Experimentally, BeTe (F-43m) has a refractive index of 2.65 (at 589 nm). HSE06+BSE predicts that beryllium telluride (P-3m1, trigonal) has a n at 589 nm including e–h interaction of 2.859.

HSE06+BSE predicts that NaMg2AlSeS3 (Cm) (+1% biaxial strain in the (010) plane) has a n at 589 nm including e–h interaction of 2.302.